{"compound": "Cd3Zn12MnSe16", "space_group": "I-43m", "system": "(321) surface", "method": "r²SCAN", "specific surface energy [J m⁻²]": 0.59}
{"compound": "Ca2BaCl6", "space_group": "P-31m", "method": "r2SCAN+rVV10", "formation energy from the elements [eV atom⁻¹]": -2.83}